Calculated properties

PBEsol on HSE06 geometries run on ferroelectric orthorhombic HfO₂, Y at the Hf position, charge 0, spin 1/2, about C1 symmetry, nucleus: Hf with 7 O at 2.09 to 2.21 Å, 2.13 Å from the atom with the most spin (remark: a lower, rearranged state exists; the defect's images may have set the spin's place; the electron may be partly the host's own; the isotropic part lacks core polarization) finished: ¹⁷⁷Hf Fermi contact hyperfine interaction = -13.0 MHz, axial part (A∥ − A_iso)/2 of the ¹⁷⁷Hf hyperfine tensor = -0.37 MHz